Calculated properties

When Na2PbNiO4 (C2/m) (temperature: 300) is calculated with r2SCAN+U (remark: without scattering by spins), the lattice thermal conductivity in its best direction at 300 K by the Boltzmann equation in r2SCAN+U is 3.61 W/(m K), the mean lattice thermal conductivity with one isotope of each element at 300 K by the Boltzmann equation in r2SCAN+U is 3.52 W/(m K), the lattice thermal conductivity along a at 300 K by the Boltzmann equation in r2SCAN+U is 3.47 W/(m K), the lattice thermal conductivity along b at 300 K by the Boltzmann equation in r2SCAN+U is 3.47 W/(m K) and the lattice thermal conductivity along c at 300 K by the Boltzmann equation in r2SCAN+U is 3.58 W/(m K).
We ran HSE06+D3 on Li5SrMgBi2Sb (R3m) and found that its net moment is 0.0 μB per atom.
We ran r2SCAN+rVV10 on Ge2Te3 (P1) and found that its lattice thermal conductivity in its best direction at 300 K by the Boltzmann equation in r2SCAN is 0.57 W/(m K).
We ran HSE06 hybrid DFT on YCuO2 (Pnnm) (temperature: 300) and found that its lattice thermal conductivity along c at 300 K by the Boltzmann equation in HSE06 is 6.41 W/(m K).
When MnCmO3 (Pnma) is calculated with r2SCAN meta-GGA, the volume is 12 Å³ per atom.
We ran r2SCAN+rVV10 on Li2SrCa2Ge2Te4Se2 (R-3m) and found that its volume is 27 Å³ per atom.
When Ge4SeS3 (P-1) is calculated with HSE06 with spin-orbit coupling where it matters, over all directions, the mean electron mass is 0.50 electron masses.
When Cs7Cu3As2 (P-3m1) is calculated with r2SCAN meta-GGA, the shear modulus is 1 GPa and the Young's modulus is 4 GPa.
When MgRhTe (F-43m) (spin-orbit: if heavy) is calculated with the Boltzmann equation for a metal (r2SCAN, scaled by Ziman's formula, with PBEsol's spin-orbit correction), the phonon-limited resistivity at 77 K by Ziman's formula in r2SCAN, with any correction for spin-orbit coupling is 4.25 μΩ cm.
We ran Boltzmann equation in r2SCAN on spinel MgGa2O4 (Fd-3m) (temperature: 300) and found that its mean lattice thermal conductivity at 300 K by the Boltzmann equation in r2SCAN is 22.45 W/(m K), its lattice thermal conductivity in r2SCAN at 300 K in the worst direction is 22.5 W/(m K), its ratio of the best direction's lattice thermal conductivity to the worst's at 300 K by the Boltzmann equation in r2SCAN is 1.00, its mean width of the phonons, as a share of their frequency, at 300 K by the Boltzmann equation in r2SCAN is 1.43 % and its share of the lattice thermal conductivity that is tunnelling between modes at 300 K by the Boltzmann equation in r2SCAN is 3.55 %. Experiment gives it a thermal conductivity of 16.26 W/(m K) (spinel, single crystal, 298 K).
We ran DFT (PBEsol) on MgSi7C7 (P3m1) and found that its net moment is 0.0 μB per atom.
We ran r2SCAN meta-GGA on Rh2P (Fm-3m) and found that its root-mean-square Fermi velocity is 9.14 10⁵ m/s, its plasma frequency along a is 6.88 eV, its plasma frequency along b is 6.88 eV and its plasma frequency along c is 6.88 eV.
When the (11-20) face of LuCuZn2Te4 (R3m) is calculated with r2SCAN+rVV10, the surface energy is 0.6 J/m².
We ran r2SCAN meta-GGA on SnSi5 (P-3m1) and found that its volume is 22 Å³ per atom.
We ran DFT (PBEsol) on BaGa3AlThN6 (P1) and found that its bulk modulus is 137 GPa.
We ran r2SCAN meta-GGA on schafarzikite-type MgSb2O4 (temperature: 300) and found that its lattice thermal conductivity along c at 300 K by the Boltzmann equation in r2SCAN is 6.45 W/(m K).
We ran an optimally tuned hybrid with spin-orbit coupling on ZnSnSbP (Cc) and found that its computed band gap is 0.8 eV.
We ran first-order quasi-harmonic phonons in HSE06 (with r2SCAN's k-mesh correction) on ScSbO4 (P2_1/c) and found that its volume at 300 K with vibrations by HSE06 is 11.85 Å³ per atom and its share of the positive part of the expansion at 300 K that modes with a negative Grüneisen parameter cancel, by HSE06 is 1 %.
We ran r2SCAN meta-GGA on ScWN2 (P63/mmc) and found that its volume is 10 Å³ per atom.
When KBaTiNbO6 (R3m) is calculated with r2SCAN meta-GGA, the electronic permittivity is 5.11, the lowest optical vibration at Γ is 147 cm⁻¹, the highest vibration at Γ, with the longitudinal shift is 839 cm⁻¹ and the mean frequency of the polar vibrations is 218 cm⁻¹.
We ran r2SCAN meta-GGA on BaNi9P5 (P6_3/mmc) and found that its energy of formation is -0.7 eV per atom.
We ran HSE06+D3 on HfCl2 (hafnium dichloride) (P6_3/mmc) and found that its frequency of the strongest Raman line in HSE06 is 238 cm⁻¹, its scattering efficiency of the strongest Raman line above 50 cm⁻¹ in HSE06 is 1277.8 10⁻⁹ per cm and steradian, its scattering efficiency of all the Raman lines above 50 cm⁻¹, longitudinal ones aside, in HSE06 is 2016.1 10⁻⁹ per cm and steradian, its share of the strongest Raman line in the spectrum's area, in HSE06 is 63 % and its highest vibration at Γ, without the longitudinal shift, in HSE06 is 341 cm⁻¹.
We ran HSE06 hybrid DFT on Ag3Ge5As6 (I-43m) and found that its computed band gap is 1.0 eV.
When CsSm5Te8 (C2/m) is calculated with HSE06 hybrid DFT (remark: without spin-orbit coupling), the complexity factor of the holes in HSE06 is 1.6, the hole mass in HSE06, in the lightest direction is 0.43 mₑ, the hole mass in HSE06, in the heaviest direction is 1.44 mₑ, the least vertical distance from the holes' band to the next, near its edge, in HSE06 is 0.00 eV, the assured complexity factor of the holes in HSE06 is 1.6 and the assured density-of-states mass of the holes in HSE06 is 0.87 mₑ.